Formula, Space group, System, Method, Remark, Result
CrIr3, "P6_3/mmc, hexagonal", "(0001) surface plane, thickness t = 6.4 Å", vdW-DF-C09, doubtful, density of states within about 0.2 eV of the Fermi level 1.327 states/eV per atom; spin polarisation near the Fermi level 4.94 %; largest spin moment on one atom 1.724 μB
MnCuGa, "P-62m, hexagonal", -, vdW-DF-cx, -, density of states within about 0.2 eV of the Fermi level 0.604 states/eV per atom; spin polarisation near the Fermi level -36.39 %; largest spin moment on one atom 3.240 μB
Y4ScSb5, I4/m, "(100) surface, 14.4 Å film", r2SCAN, -, density of states within about 0.2 eV of the Fermi level 0.115 states/eV per atom
Hf2RuGe2, "P4/mbm, tetragonal", "(100) surface plane, thickness t = 6.4 Å", MS-PBEl, -, density of states within about 0.2 eV of the Fermi level 0.655 states/eV per atom
PdSnSe2, R-3m, -, PBEsol, -, density of states within about 0.2 eV of the Fermi level 0.570 states/eV per atom; mean Fermi velocity 7.305 10⁵ m/s; shear modulus (Hill average) 30.49 GPa; Young's modulus (Hill average) 81.64 GPa; elastic constant C11 125.6 GPa; elastic constant C12 62.56 GPa
La2NiCuGe2, P-6m2, -, PBEsol, -, density of states within about 0.2 eV of the Fermi level 0.656 states/eV per atom; shear modulus (Hill average) 37.22 GPa; Young's modulus (Hill average) 98.13 GPa; elastic constant C11 147.6 GPa; elastic constant C12 81.90 GPa; elastic constant C13 61.26 GPa
CaMgPt2Al2, "P-3m1, trigonal", "(10-10) surface plane, thickness t = 7.6 Å", PBEsol, -, density of states within about 0.2 eV of the Fermi level 0.452 states/eV per atom
SrRhAuGa2, P4/nmm, "(110) surface, 8.7 Å film", PBEsol, doubtful, density of states within about 0.2 eV of the Fermi level 0.443 states/eV per atom
VRu3, -, "(111) film, about 9 Å thick, with Ni for the outermost Ru", r2SCAN, -, density of states within about 0.2 eV of the Fermi level 1.090 states/eV per atom
YCoAl2, "Cmcm, orthorhombic", -, PBEsol, -, density of states within about 0.2 eV of the Fermi level 0.756 states/eV per atom
Rh3Cu7, "C2/m, monoclinic", "(110) surface plane, thickness t = 14.1 Å", BEEF-vdW, -, density of states within about 0.2 eV of the Fermi level 0.983 states/eV per atom
δ-PtBi2, -, "(010) surface plane, thickness t = 10.2 Å", PBEsol, -, density of states within about 0.2 eV of the Fermi level 0.510 states/eV per atom
Mg2Pd4Sn3, -, "slab cut parallel to the (001) plane, approximately 9 Å in thickness, {0001}-oriented in the parent hexagonal frame, gallium in place of the outermost tin", r2SCAN, -, density of states within about 0.2 eV of the Fermi level 0.435 states/eV per atom
La3Pd6Zn2Al, "P-3m1, trigonal", "(10-10) surface plane, thickness t = 14.7 Å", PBEsol, -, density of states within about 0.2 eV of the Fermi level 0.555 states/eV per atom
YScAuAg, "F-43m, cubic", "(110) surface plane, thickness t = 4.9 Å", HSE06, doubtful, density of states within about 0.2 eV of the Fermi level 0.744 states/eV per atom
HfNb2Mo, "P4/mmm, tetragonal", "(110) surface plane, thickness t = 9.1 Å", HSE06, -, density of states within about 0.2 eV of the Fermi level 0.679 states/eV per atom